Simulation summary

[LAK on r2SCAN geometries] amorphous In-Ga-Zn-O (In:Ga:Zn = 3:1:2), O atom (bonded to 3 Ga; 2.67 Å from the defect) at interstitial H (charge -1; as H on metal; nearest metals Zn at 1.7 Å, Ga at 1.8 Å, In at 2.6 Å, Ga at 3.2 Å and Zn at 3.2 Å) (remark: such values missed their lab check; a learned potential made the glass; usually not the lowest form at this charge): ¹⁷O C_Q = 4.81 MHz